* S in a void of the film (site 1, with 3 Ti and 6 Si as neighbours) at a contact of amorphous Ti0.50Si0.50 on Si, wide sample 1: a tunnelling model on r²SCAN (VASP, unrelaxed) log10 of the contact resistivity in Ω cm² -9.35
* Ga for Si in plane 3 (site 1, with 4 Si as neighbours) at a contact of amorphous Ti0.50Si0.50 on Si, sample 2: a tunnelling model on r²SCAN (VASP, relaxed) log10 of the contact resistivity in Ω cm² -8.90